Simulation summary

We ran AM05 on La₂NiPtGa₄Al₈ in #139 (remark: doubtful: it includes the strain energy of another functional's geometry) and found that its E_form is -0.62 eV per atom.

We ran r2SCAN on BaAg₂Ge₂ in #139 (+2.4% uniaxial strain along [100], other dimensions held) and found that its density of electronic states g(E) within roughly 0.2 eV on either side of the Fermi level is 0.363 states/eV per atom, its ΔE vs. the undeformed cell is 4.025 meV atom⁻¹ and its uniaxial stress σ (positive in tension) is 2.459 GPa.

We ran rVV10 on C10H10Br2N2 in P-1 and found that its calculated bandgap energy is 1.10 eV.

When Cd2GaBiO6 in R3 (on the lattice of Mg2GaBiO6) is calculated with HSE06, the calculated direct band gap is 2.277 eV.

When Pt₂Cu₂Mn in #166 (on the lattice of Pt2Cu2Al) is calculated with PET-OMat-S (machine-learned potential), the Hill-averaged shear modulus G_H is 67.97 GPa, the VRH Young's modulus is 178.0 GPa, the elastic modulus C11 is 258.4 GPa, the elastic modulus C12 is 94.54 GPa, the elastic modulus C13 is 109.8 GPa and the elastic modulus C33 is 256.5 GPa.

When CoRu₂Sb in #225 is calculated with HSE06, the density of electronic states g(E) within roughly 0.2 eV on either side of the Fermi level is 0.279 states/eV per atom, the spin polarisation of the electronic states near the Fermi level is 52.19 % and the largest single-site spin moment (m_max) is 2.210 μ_B.

We ran LDA on MgNi₂Ga in #225 and found that its density of electronic states g(E) within roughly 0.2 eV on either side of the Fermi level is 0.553 states/eV per atom and its average Fermi velocity is 5.751 10⁵ m/s.

We ran BLYP on Ge2Bi2S5 in Cm (remark: doubtful: it includes the strain energy of another functional's geometry) and found that its E_form is -0.22 eV per atom.

When C₉H₉ClN₂O₂ in #2 (+0.8% biaxial strain in the (001) plane) is calculated with LDA, the calculated direct band gap is 2.446 eV.

We ran HSE06 on Sn₂LaTaO₆ in #148 and found that its E_form is -2.36 eV per atom.

When unstrained SnS (orthorhombic, Pnma) is measured, the electron mass is 0.45 m_e (density-of-states). When tin monosulfide (SnS) in #11 (on the lattice of SnSe) is calculated with M06-SX, the effective mass of electrons is 0.23 mₑ.

We ran PBEsol on A15 Mo3Al in Pm-3n (-2% uniaxial strain along [111]) and found that its density of electronic states g(E) within roughly 0.2 eV on either side of the Fermi level is 0.425 states/eV per atom, its ΔE vs. the undeformed cell is 5.706 meV atom⁻¹ and its uniaxial stress σ (positive in tension) is -5.960 GPa.

We ran r2SCAN on Ca₂PtO₄ in #65 and found that its E_form is -2.23 eV per atom.

When NaGaCr2O8 in C2/m (+3.6% biaxial strain in the (100) plane, other dimensions held) is calculated with HSE06, the nearest-neighbor distance averaged over all atoms is 1.725 Å, the minimum first-shell distance around Ga is 1.957 Å and the maximum distance from Ga to its first-shell neighbors is 2.010 Å.

When ordered HgS₀.₂Se₀.₂Te₀.₆ in #160 is calculated with Stillinger-Weber (force field), the Hill-averaged shear modulus G_H is 16.13 GPa, the VRH Young's modulus is 43.50 GPa, the elastic modulus C11 is 71.18 GPa, the elastic modulus C12 is 37.53 GPa, the elastic modulus C13 is 34.61 GPa and the elastic modulus C33 is 74.74 GPa.

When Ru₁₂AlSi₃ in #123 (on the lattice of Ni12AlSi3) is calculated with HSE12, the calculated bandgap energy is 0.00 eV.

We ran r2SCAN on Be2Ge2P3Bi in C2 and found that its density ρ is 4.907 g/cm3, its nearest-neighbor distance averaged over all atoms is 2.257 Å, its cell parameter a is 12.07 Å, its unit cell dimension b is 5.389 Å, its lattice parameter c is 5.410 Å and its angle β between the conventional lattice vectors a and c is 116.5 deg.

When V₃FeCo₄ in #139 (at 5 GPa) is calculated with PBEsol (remark: doubtful), the spin polarisation of the electronic states near the Fermi level is -3.75 %.

When PtTaF₆ in #12 (-1.2% biaxial strain in the (100) plane) is calculated with rev-vdW-DF2, the cell volume per atom is 15.1 Å^3/atom.

We ran PET-OMat-S (machine-learned potential) on MnCu2 in Immm (remark: doubtful: it relaxed to a cell whose proportions differ from the given one's by over 8%) and found that its B_0 is 126 GPa.

We ran HSE06 on Y₃Zn₂In₃ in #189 (remark: doubtful: it relaxed to a cell whose proportions differ from the given one's by over 8%) and found that its density of electronic states g(E) within roughly 0.2 eV on either side of the Fermi level is 0.478 states/eV per atom.

We ran M06-HF on Sr₂UCdO₆ in #225 and found that its calculated bandgap energy is 11.41 eV.

We ran PBEsol+SOC on Fe₃Pt₂Pd₅ in #123 and found that its density of electronic states g(E) within roughly 0.2 eV on either side of the Fermi level is 0.874 states/eV per atom, its largest single-site spin moment (m_max) is 2.989 μ_B and its max. abs. orbital moment on a single atom is 0.071 μ_B.

We ran GW (G0W0 from HSE06) on phosphorus trifluoride (PF₃) in #40 and found that its calculated direct band gap is 10.88 eV and its median photon energy hν for optical transitions is 17.77 eV.

When CoNi₄ in #87 is calculated with r2SCAN (remark: without LO-TO splitting), the maximum zone-center phonon frequency (no LO-TO splitting) is 265 cm-1.

When MgPt2Al in P4/mmm is calculated with LAK, the density of electronic states g(E) within roughly 0.2 eV on either side of the Fermi level is 0.264 states/eV per atom and the average Fermi velocity is 7.831 10⁵ m/s.

We ran LDA on Pb₃Zn₃SeTe₅ in #156 and found that its calculated direct band gap is 0.640 eV.

We ran HSE06 on LaOs₂Ga₂C in #123 and found that its calculated bandgap energy is 0.00 eV.

When Sc₃InO in #221 is calculated with HSE06, the cell volume per atom is 17.5 Å^3/atom.

When Mg3Cd2HgSe6 in P3m1 (at 4 GPa) is calculated with LDA, the effective mass of electrons is 0.10 mₑ.

Experimentally, MgBi2O6 (P42/mnm) has an optical gap of 1.8 eV (diffuse reflectance). When MgBi₂O₆ in #136 is calculated with HSE06, the calculated bandgap energy is 1.04 eV.

We ran r2SCAN on Pt3Ir2Co5 in P3m1 (+0.75% biaxial strain in the (0001) plane) and found that its density of electronic states g(E) within roughly 0.2 eV on either side of the Fermi level is 0.946 states/eV per atom, its spin polarisation of the electronic states near the Fermi level is -35.71 %, its largest single-site spin moment (m_max) is 2.062 μ_B and its mean in-plane stress (negative in compression) is 3.270 GPa.